First-principles data

Compound & Symmetry & Method & Remark & Formation energy from the elements [eV atom⁻¹] \\
\hline
CaTiPt2Al & I-4m2 & SCAN & doubtful: it includes the strain energy of another functional's geometry & -1.17 \\
AgCuAl2Se4 & I-42m & BEEF-vdW & - & -0.59 \\
Sc3Cu2Zn3 & P-62m & HSE06 hybrid DFT & - & -0.27 \\
Cs2AgI & R3m & HSE06 hybrid DFT & - & -0.80 \\
VWS2Se2 & Cm & SCAN+rVV10 & doubtful: it includes the strain energy of another functional's geometry & -0.79 \\
ordered LiNaSe0.5Te0.5 & P4mm & PET-OMat-S (machine-learned potential) & - & -0.90 \\
SrP3 & C2/m & N12 & - & -0.59 \\
InAl2PBi2 & P3m1 & DFT-LDA & - & 0.04 \\
Ta3Ti2CN4 & P-6m2 & DFT-LDA & doubtful: it includes the strain energy of another functional's geometry & -1.34 \\
MgAu3B & Amm2 & TM & - & 0.15 \\
AgBi3O6 & P2/m & r2SCAN-L & - & -1.04 \\
Sr4ZnO5 & I4 & MACE-MPA-0 (machine-learned potential) & - & -2.50 \\